First-principles data

Within PBEsol, ScIn3O6 (space group P-6m2) is found to have a m_e* of 0.22 m_0.

Within vdW-DF-cx, KBrCl2 (space group R-3m) is found to have a m_e* of 1.24 m_0.

Within MS2, In2Al3As3P2 (space group Imm2) is found to have a m_e* of 0.39 m_0.

Cs2RuZnC6N6 (space group Fm-3m) was studied in TASK, where its m_e* equals 1.57 m_0.